DFT results

## amorphous InGaZnO4 (cooled at 3 K/ps), O atom (bonded to 1 In and 2 Ga; 2.91 Å from the defect) at interstitial H (charge -1; as a hydroxyl; nearest metals Ga at 2.3 Å, Ga at 2.5 Å, In at 2.7 Å, In at 2.9 Å and Ga at 2.9 Å)
HSE06 on r2SCAN geometries results
remark: such values missed their lab check; a learned potential made the glass; it may ionize in a larger cell; metals trap two of the electrons, and in HSE06 such forms are almost never as stable as charge +1; includes a lasting rearrangement of the glass
C_Q(¹⁷O): 6.13 MHz